crystal & space group & case & functional & refractive index at 589 nm including excitonic effects \\
\hline
orthorhombic CaZn₂O₃ & No. 71 & lattice fixed to that of SrZn₂O₃ & HSE06+BSE & 2.160 \\